We ran HSE06 on the (100) surface of HfVO₄ (space group #12) (6.0 Å thin film) and found that its electron affinity (EA) is 3.71 eV.
When v_Cl⁰ (site 2 of 3) in a sheet of Nb₃TeCl₇ (33-site supercell) is calculated with r2SCAN (remark: doubtful), the electron affinity (EA) is 4.80 eV.
We ran HSE06 on the (11-20) surface of NbCuSe₂ (space group #186) (3.5 Å thin film) (remark: doubtful) and found that its electron affinity (EA) is 4.63 eV.
We ran r2SCAN on the (100) surface of ordered Mg₀.₂Cd₀.₈S₀.₆Te₀.₄ (space group #119) (4.3 Å thin film) and found that its electron affinity (EA) is 3.73 eV.
When the (110) surface of TiRuO₃ (space group #11) (10.8 Å thin film) is calculated with SOGGA, the electron affinity (EA) is 4.32 eV.
When a freestanding sheet of NbOBr₂ (space group #2) (2 layers thick) is calculated with r2SCAN, the electron affinity (EA) is 4.87 eV.
When Si substituting for As (site 2 of 2) in a sheet of As2O3 (1 in 8) is calculated with HLE17 (remark: doubtful), the electron affinity (EA) is 3.47 eV.
When the (010) surface of Sr₂ZnNBi (space group #11) (8.4 Å thin film) is calculated with vdW-DF-cx, the electron affinity (EA) is 2.31 eV.